First-principles data

According to r2SCAN+rVV10, BaTeS3 (Pnma, #62) has a density of 4.25 g/cm³, an energy above competing phases of -33 meV/atom and a cohesive energy of 3.88 eV/atom.
According to r²SCAN, a (121)-oriented Sc4SiTe3 surface (P2/c, #13) has a work function of 3.50 eV.
At the r2SCAN+rVV10 level, a (20-21)-oriented hexagonal close-packed Ti surface shows a surface energy of 2.42 J/m2. As measured, Ti (P63/mmc) has a mean surface energy of 1.7 J/m².
According to HSE, CsC2AsH6Se2 (C2/c) has a net magnetic moment of 0.00 μB/atom.
According to derived from HSE06, and from the study of doping limits (r2SCAN, against HSE06's band edges), Hf2N2S (P-3m1, #164) has a span between the two doping limits of 2.63 eV.
At the r²SCAN level, AgAl3As2Te2 (P-4m2, #115) shows a density of 4.64 g/cm³, an energy above competing phases of 34 meV/atom and a cohesive energy of 3.49 eV/atom.
According to r²SCAN, chalcopyrite ZnSnAs2 has a density of 5.48 g/cm³, an energy above competing phases of -93 meV/atom and a cohesive energy of 2.88 eV/atom. In experiments on it, the density is 5.53 g/cm³ (chalcopyrite, pycnometric).
According to r2SCAN+D4, Th(HF)(HNO3)15(XeF2)14(NO3)XeF3 (Cm, #8) has a formation energy of -0.67 eV/atom.
At the r²SCAN level, the (102) surface of MgGa2SiAs4 (I-42m) shows an adsorption energy of whole H2O in r2SCAN of -1.10 eV.
According to r2SCAN+rVV10, 2H-TaS2 has a density of 6.89 g/cm³, an energy above competing phases of -11 meV/atom and a states at Fermi level of 0.48 per eV per atom. As measured, TaS2 (P63/mmc) has a density of 6.86 g/cm³ (hexagonal).
At the r2SCAN+U+rVV10 level, α-MnS shows a formation energy of -1.11 eV/atom. Measurements on it find a formation enthalpy of -48.8 kcal/mol, or -1.06 eV/atom (green, I).
At the r²SCAN level, the (110) surface of NiSi3P4 (I-42m) (no spin) (remark: may be polar) shows a surface energy of 0.96 J/m2.
At the HSE level, BaTiTeO6 (P-31c, #163) shows a calculated least direct gap of 4.29 eV and a calculated band gap with spin-orbit coupling of 4.29 eV.
At the r²SCAN level, Dy5Co2Ru (I4/mcm) (remark: 4f moments left out; the magnetic order is undecided) shows a largest atomic moment of 1.00 μB, a magnetisation of 0.05 T, a size of the spin polarisation at Fermi level of 11 % and a lead of parallel spins over the best other order of 2 meV per magnetic atom.
According to r²SCAN, perovskite LaRhO3 has a net magnetic moment of 0.00 μB/atom.
At the a hydrogen-like model (on r2SCAN+rVV10's band mass) level, a Li interstitial defect in Cd2SnGeAs4 (I-4, #82) (remark: a hydrogen-like estimate) shows a defect's donor level, below the conduction-band bottom of 0.00 eV and a defect's deepest level, from the nearer band edge of 0.00 eV.